r²SCAN predicts that LaBC5 (Amm2) has a volume per atom of 11.0 Å³/atom. r2SCAN+rVV10 gives glaserite-type thallium molybdate a volumetric mass density of 7.10 g/cm^3 and a cohesive energy of 4.83 eV/atom. r2SCAN+rVV10 predicts that Ti2CSb2 (P-3m1) has an energy per unit area required to peel a layer from the bulk of 26.4 meV/Å^2. HSE predicts that FeGeO3 (P-1) has a calculated band-gap energy of 2.26 eV. r2SCAN+rVV10 gives lithium perrhenate (P2/c) a volumetric mass density of 6.65 g/cm^3, an energy relative to the most stable decomposition products of 18 meV atom⁻¹ and a cohesive energy of 5.48 eV/atom. Experiment gives LiReO4 (P-1) a density of 4.81 g/cm³. r²SCAN gives lead zinc tin sulfide (PbZn19Sn2S19) (P3m1) (substrate: Si(111)) an ε_misfit on Si(111) (best simple lattice match) of 1.4 %, a lattice mismatch strain on Si(111) (best symmetry-preserving match) of 1.4 %, a lattice mismatch strain with Si(111) for the best simple match that retains symmetry of 1.4 % and a minimal coincident interface area (MCIA) with Si(111) at 2% tolerance of 13 Å². r2SCAN+rVV10 gives Mg2PtZn intermetallic (Fm-3m) a spectral width of the hyperbolic region of 0.00 eV, a CIE 1976 a,b chroma of 4, a CIELAB lightness of 91, an a* of -4, a b* (yellowness/blueness) of 1 and a minimum plasma energy over polarizations of 7.95 eV. r²SCAN gives lithium calcium bromide (LiCaBr3) (Imm2) (remark: without LO-TO splitting) an ω_max(Γ) of 244 1/cm. r2SCAN+rVV10 gives InGa2AlSb4 (Pmn21) an effective hole mass mh* along the direction of largest mass of 1.64 mₑ, a VB1–VB2 splitting at the VBM of 0.16 eV, a closest approach in energy of the next band to the lowest conduction band in the vicinity of the CBM of 0.08 eV, a smallest separation ΔE_min to the next band for near-edge hole states of 0.10 eV, a mean effective mass m* of the heavier charge carrier of 0.31 mₑ and a contrast in directionality between electrons and holes of 15.2. r²SCAN predicts that lithium strontium tin antimonide (Li2Sr3SnSb4) (I-42d) has a volumetric mass density of 5.05 g/cm^3, an energy relative to the most stable decomposition products of 152 meV atom⁻¹, a cohesive energy of 2.98 eV/atom and an electronic DOS g(EF) of 0.08 per eV per atom. r2SCAN+rVV10 predicts that Cu2K2PTe (Pmmn) has a transparency bandwidth above the lowest plasmon energy of 0.33 eV, a spectral width of the hyperbolic region of 0.99 eV, a CIE 1976 a,b chroma of 21, a CIELAB lightness of 46, an a* of -6 and a b* (yellowness/blueness) of -20. r²SCAN gives potassium platinum hydride (K3PtH6) (Fm-3m) a calculated band-gap energy of 0.00 eV. r2SCAN+rVV10 predicts that ScRh3B2 (P6/mmm) has a ΔHf of -0.70 eV/atom. r²SCAN gives CaGeTe2 (R-3m) an ion-clamped dielectric constant of 11.93, a frequency of the lowest Γ-point optical mode of 42 1/cm and a wavenumber of the highest vibrational mode at the Brillouin zone center with TO–LO splitting of 221 1/cm. GGA-PBEsol gives FeB-type zirconium monogermanide a phonon-limited resistivity along the most conductive direction at 300 K of 22.21 μΩ-cm, a resistivity anisotropy ρ_max/ρ_min of 1.13, a ρph(77 K) from Ziman's resistivity formula of 3.20 μΩ-cm, a phonon-limited TCR at 300 K of 0.37 % per K, a Drude transport lifetime τtr at T = 300 K of 35.6 fs and a DFT-PBEsol intraband plasma frequency of 2.39 eV. r²SCAN predicts that ordered Mg0.5Zn0.5Se2C2N2 (R3) (remark: without LO-TO splitting) has an ω_max(Γ) of 2180 1/cm. r2SCAN+rVV10 gives TlScS2 (P-3m1) a volume per atom of 23.1 Å³/atom. r2SCAN+D4 gives TaNbO5 (P-1) a net spin moment of 0.00 μB/atom. r2SCAN+rVV10 predicts that wurtzite LiBr (P63mc) has a net spin moment of 0.00 μB/atom. HSE gives H2B2P2O7 (C2) a calculated minimum vertical gap between the valence and conduction bands of 8.05 eV. r²SCAN predicts that NaAgBi2S4 (C2) has a volumetric mass density of 5.97 g/cm^3, an energy relative to the most stable decomposition products of 5 meV atom⁻¹ and a cohesive energy of 3.12 eV/atom. r2SCAN+rVV10 gives KLiPdSb2 (Cmcm) a net spin moment of 0.00 μB/atom. DD-r2SCANH with spin-orbit coupling predicts that HfOCl2 (Immm) has a calculated band-gap energy of 5.10 eV. r²SCAN gives RaAl2S4 (I422) a ΔHf of -1.70 eV/atom.